a-InGaZnO₄ model prepared by cooling at 3 K/ps, Ga atom (bonded to 5 O; 3.36 Å from the defect) at an O vacancy (charge +2; the missing O was bonded to 1 In, 1 Ga and 2 Zn; nearest metals Zn at 2.1 Å, Zn at 2.3 Å, In at 2.5 Å, Zn at 3.0 Å and Ga at 3.1 Å) / r2SCAN (remark: such values missed their lab check; a learned potential made the glass; includes a lasting rearrangement of the glass) / quadrupole coupling C_Q of ⁷¹Ga: -6.2 MHz / field-gradient asymmetry η: 0.64
O3 adsorbed on amorphous SiO2 with 4.1 Si-CH3 per nm², coverage 0.69 per nm², intact / r²SCAN+rVV10 (remark: not checked against measurements; one small patch, and a learned potential made the glass; at best metastable, as a reacted form is lower in r2SCAN+rVV10) / adsorption energy (negative if bound): -0.36 eV